formula & symmetry & case & method & result & experiment \\
\hline
SrLaCeN3 & P3m1 & - & DFT (r2SCAN) & shear modulus μ 53 GPa; E 138 GPa & - \\
monoclinic SrY$_2$Te$_4$ & P2/m, #10 & - & hybrid DFT (HSE06) & calculated smallest valence-to-conduction band separation at the same k-point 1.33 eV & - \\
RbTaTeO6 & Imma & - & DFT (r2SCAN) & total magnetic moment per atom 0.00 μB per atom & - \\
orthorhombic TaNiGe & Pnma, #62 & - & DFT (r2SCAN) & formation energy -0.45 eV atom⁻¹ & - \\
monoclinic Ti$_3$Po$_2$O$_{10}$ & C2/c, #15 & - & DFT (r2SCAN) & shear modulus μ 67 GPa; E 173 GPa & - \\
orthorhombic SrTaNbO$_4$ & Pmc2$_1$, #26 & - & DFT (r2SCAN) & formation energy -2.86 eV atom⁻¹ & - \\
cubic CaIn$_3$F$_8$ & Pm-3m, #221 & - & r2SCAN+rVV10 & density 5.26 g cm⁻³; ΔE vs. competing phases 219 meV/atom; cohesion energy 4.19 eV atom⁻¹; total DOS at the Fermi energy 0.37 per eV per atom & - \\
VCrPdAu & I-4m2 & - & DFT (r2SCAN) & density 11.11 g cm⁻³; cohesion energy 4.09 eV atom⁻¹; total DOS at the Fermi energy 0.641 per eV per atom & - \\
tetragonal ordered BaZr$_{0.75}$Ti$_{0.25}$O$_3$ & I4mm, #107 & - & hybrid DFT (HSE06) & optical permittivity ε$_{opt}$ 4.45; min. optical phonon freq. (Γ point) -72 cm⁻¹; maximum phonon frequency ω$_{max}$ at Γ (with NAC) 803 cm⁻¹ & - \\
trigonal YAgSnSe$_3$ & P3m1, #156 & - & r2SCAN+rVV10 & shear modulus μ 17 GPa; E 46 GPa & - \\
orthorhombic CsFe$_4$Se$_4$ & Amm2, #38 & - & DFT (r2SCAN) & cell volume per atom 26.9 Å^3/atom & - \\
tetragonal cadmium germanium arsenide & I-42d, #122 & temperature: 300, grain: 50 & Boltzmann equation in PET-MAD, on a structure that the potential relaxed and DFT didn't & mean LTC at 300 K (phonon Boltzmann equation, machine-learned force field) 8.27 W/(m K); κ$_{ph}$ at 300 K along the most thermally conductive direction, from the BTE using a machine learning potential (MLP) 8.40 W/(m K); LTC in the most thermally resistive direction at 300 K from the phonon Boltzmann equation with MLIP force constants 8.21 W/(m K); κ$_{ph}$ anisotropy ratio (max/min, 300 K, MLFF + BTE) 1.02; direction-averaged LTC in the isotopically pure limit at 300 K (MLP-based phonon BTE) 8.37 W/(m K); average phonon linewidth-to-frequency ratio at 300 K from the Boltzmann transport equation with a machine-learned interatomic potential 1.24 % & thermal conductivity 4.8 W/(m K) \\
GaNaTe2 & I4/mcm & temperature: 300 & r2SCAN+rVV10 & r2SCAN Boltzmann-transport lattice thermal conductivity κ$_l$ along the best-conducting direction at 300 K 2.09 W/(m K); isotropic average of the lattice thermal conductivity tensor at 300 K without isotopic disorder (phonon Boltzmann equation, r2SCAN meta-GGA) 1.09 W/(m K); four-phonon contribution to the total scattering rate of heat-carrying phonons at 300 K (BTE, r2SCAN) 27.9 %; phonon MFP at 50% of cumulative κ$_L$ at 300 K from the Boltzmann transport equation with r2SCAN 6.5 nm; κ$_L$ along a at 300 K (BTE, r2SCAN) 0.56 W/(m K); lattice contribution to the thermal conductivity along b at 300 K (Boltzmann transport, r2SCAN meta-GGA) 0.56 W/(m K) & - \\
orthorhombic MnCoZn$_2$ & Immm, #71 & - & DFT (r2SCAN) & total magnetic moment per atom 1.27 μB per atom & - \\
rhombohedral Mo$_2$Si$_2$P$_5$ & R3m, #160 & - & r2SCAN+D4 & density 4.25 g cm⁻³; ΔE vs. competing phases 21 meV/atom; total DOS at the Fermi energy 0.10 per eV per atom & - \\
orthorhombic Nb$_4$PTe$_4$ & Pbam, #55 & - & r2SCAN+rVV10 & bulk modulus B 28 GPa & - \\
tetragonal Pb$_2$Re$_2$O$_9$ & I-4, #82 & - & hybrid DFT (HSE06) & calculated bandgap energy 3.71 eV & - \\
trigonal ScTa$_2$S$_6$ & P-31m, #162 & - & r2SCAN+rVV10 & intraband plasma frequency for a-axis polarisation 2.93 eV; plasma frequency for light polarized along b 2.93 eV; unscreened plasma frequency along c 1.05 eV; largest plasma energy ħω_p along any direction 2.93 eV & - \\
HgGaF5 & C2/c & - & DFT (r2SCAN) & ε$_∞$ (r2SCAN) 2.54 & - \\
hexagonal ScMoN$_2$ & P6$_3$/mmc, #194 & - & DFT (PBEsol) & bulk modulus B 288 GPa & - \\
monoclinic Ba$_8$Rh$_2$Pt & C2/m, #12 & - & r2SCAN+rVV10 & bulk modulus B 13 GPa & - \\
monoclinic KHI$_2$ & P2$_1$/c, #14 & - & r2SCANh & cell volume per atom 38.3 Å^3/atom & - \\
(010)-oriented orthorhombic iron diantimonide surface & Pnnm, #58 & spin polarisation off & DFT (PBEsol) & surface energy γ 1.27 J m-2 & - \\
hexagonal W$_5$B$_4$C$_3$ & P-6m2, #187 & - & DFT (r2SCAN) & formation energy -0.27 eV atom⁻¹ & - \\
rhombohedral TlPb$_6$BiNiSi$_6$O$_{21}$ & R32, #155 & - & DFT (r2SCAN) & phonon MFP at 50% of cumulative κ$_L$ at 300 K from the Boltzmann transport equation with r2SCAN 14.1 nm; four-phonon contribution to the total scattering rate of heat-carrying phonons at 300 K (BTE, r2SCAN) 16.0 % & - \\
ZnWN2 & P63mc & - & hybrid DFT (HSE06) & formation energy -0.32 eV atom⁻¹ & - \\
tetragonal GaAlTeO$_6$ & P-42$_1$m, #113 & - & DFT (r2SCAN) & r2SCAN Boltzmann-transport lattice thermal conductivity κ$_l$ along the best-conducting direction at 300 K 24.80 W/(m K) & - \\
orthorhombic CsVN$_2$ & Cmce, #64 & - & hybrid DFT (HSE06) & calculated smallest valence-to-conduction band separation at the same k-point 2.03 eV & - \\
CuB3SeS3 & C2/m & - & DFT (r2SCAN) & static relative permittivity 7.6 & - \\
rhombohedral ordered CsRb$_{1.5}$K$_{0.5}$TaO$_4$ & R3, #146 & - & DFT (r2SCAN) & total magnetic moment per atom 0.00 μB per atom & - \\
orthorhombic Ti$_4$BN$_2$ & Cmcm, #63 & - & isotropic Eliashberg theory in r2SCAN & T$_c$ (iso. Eliashberg, r2SCAN) 0.0 K & - \\
tetragonal SrPd$_2$Al$_2$ & P4/nmm, #129 & - & DFT (r2SCAN) & formation energy -0.77 eV atom⁻¹ & - \\